First-principles data

With r2SCAN, we obtain for silicon on a platinum site at a coherent twin boundary (CTB) on (111) in Pt [Fm-3m, cubic] (remark: this method missed its lab check; a lower structure may be missing) a change in the fault energy per 1% of sites (estimated for a dilute random solution) of -1.6 mJ/m². Calculations on As on Hf's site at the I2 stacking fault on (0001) in Hf [P63/mmc] with r2SCAN (remark: this method missed its lab check) yield a change in the fault energy per 1% of sites (estimated for a dilute random solution) of -28.7 mJ/m².